DFT results

- K2ClBr (space group P4/mmm): r2SCANh theoretical E_gap 6.0 eV